When an O atom (bonded to 2 Ga and 1 Zn; 3.66 Å from the defect) at interstitial H (charge -1; as a hydroxyl; nearest metals Zn at 2.4 Å, Ga at 2.5 Å, Ga at 2.7 Å, Zn at 2.9 Å and Zn at 2.9 Å) in InGaZnO4 in the amorphous state is calculated with LAK on r2SCAN geometries (remark: such values missed their lab check; a learned potential made the glass; it may ionize in a larger cell; metals trap two of the electrons, and in HSE06 such forms are almost never as stable as charge +1), the ¹⁷O quadrupolar coupling constant C_Q is 5.24 MHz.